Computed values

At the PBEsol level, rhombohedral ordered Sc$_{0.5}$Al$_{0.5}$N (R3m) (ε = +1.6% along [1-100], all other strain components zero) shows an E$_{strain}$ of 2.522 meV/atom and a uniaxial stress (+ tensile, − compressive) of 4.303 GPa.

According to PBEsol, calcium carbide-I (I4/mmm) (uniaxial strain ∥ [110]: +0.5%) has an E$_{strain}$ of 0.102 meV/atom and a uniaxial stress (+ tensile, − compressive) of 0.526 GPa.

According to r2SCAN, tetragonal ordered Sn$_{0.5}$Ge$_{0.25}$Si$_{0.25}$ (P-4m2) (+3.6% biaxial strain parallel to (001)) has an E$_{strain}$ of 20.59 meV/atom and an average in-plane normal stress (+ tensile, − compressive) of 3.216 GPa.

At the r2SCAN level, SrMg2Sb2 (P-3m1) (+2% biaxial strain in the (0001) plane, other dimensions held) shows an E$_{strain}$ of 7.666 meV/atom and an average in-plane normal stress (+ tensile, − compressive) of 1.968 GPa.

At the r2SCAN level, NaNO2 (Imm2) (+1.5% shear strain between [010] and [100]) shows an E$_{strain}$ of 0.093 meV/atom and a shearing stress (τ) of 0.137 GPa.

At the LDA level, B3 aluminum arsenide (uniaxial strain ∥ [110]: -1.5%) shows an E$_{strain}$ of 1.776 meV/atom and a uniaxial stress (+ tensile, − compressive) of -1.698 GPa.

According to r2SCAN, β-sodium azide (+0.8% biaxial strain parallel to (0001)) has an E$_{strain}$ of -0.042 meV/atom and an average in-plane normal stress (+ tensile, − compressive) of 0.313 GPa.

At the GFN1-xTB (tight binding) level, tetragonal ordered Ge$_{0.75}$Si$_{0.25}$ (P-4m2) (ε = +4.5% along [001], all other strain components zero) shows an E$_{strain}$ of 15.23 meV/atom and a uniaxial stress (+ tensile, − compressive) of 4.441 GPa.